formula, space group, method, energy of formation [eV/atom]
GdPdSn, No. 62, DFT (r2SCAN), -0.9
C14H12CdO7, Ima2, r²SCAN+rVV10, -0.5
Sr2BiAlO6, P21/c, DFT (r2SCAN), -2.5
Tl2SnTeS5, No. 36, r²SCAN+rVV10, -0.3
TiPdAu4, No. 12, DFT (r2SCAN), -0.3
K3Na2SnP3, No. 64, r²SCAN+rVV10, -0.5
Cs3Cd2SnF9, No. 164, DFT (r2SCAN), -2.7
MgHf2Rh4Sn, No. 166, DFT (r2SCAN), -0.9
Ba3B2S6, No. 12, r²SCAN+rVV10, -1.6
Y3Ni2Cu9, No. 71, DFT (r2SCAN), -0.2
Nb12WSn3, No. 47, DFT (r2SCAN), -0.2
La2RhIn6Sn2, No. 123, DFT (r2SCAN), -0.6
Y2NiCu, No. 38, DFT (r2SCAN), -0.3
KTl(SH)2, No. 87, DFT (r2SCAN), -0.6
Cs2YInI6, Fm-3m, r²SCAN+rVV10, -1.4
NiRhZnGe, No. 119, DFT (r2SCAN), -0.3
V5Ni4Pt, No. 123, DFT (r2SCAN), -0.2
ZrCrIn5, No. 123, DFT (r2SCAN), -0.1
Cs2Rb2ZnAs2, No. 166, r²SCAN+rVV10, -0.6
K3GdSb2O6, No. 164, DFT (r2SCAN), -2.1
C2H8B2F6LiNO, Cmcm, r²SCAN+rVV10, -1.6
Sr3Pb2SnSe6, No. 12, r²SCAN+rVV10, -1.5
Ca2Pd3O8, No. 12, DFT (r2SCAN), -1.4
PbCr3(BO3)4, No. 155, r²SCAN+U, -2.4
Sr2OSe, P4/nmm, r²SCAN+rVV10, -2.6
Mo5N6, No. 193, DFT (r2SCAN), -0.6
Cs3Rb2AtO6, No. 12, DFT (r2SCAN), -1.2
Ca4Pd3Sb8, No. 115, r²SCAN+rVV10, -0.7
Rb2NaTiCl6, Immm, r²SCAN+U+rVV10, -2.1
Fr5PdO2Se, No. 123, r²SCAN+rVV10, -1.0
LiGd4CuO8, No. 65, DFT (r2SCAN), -3.0
La4FeGe, No. 2, DFT (r2SCAN), -0.3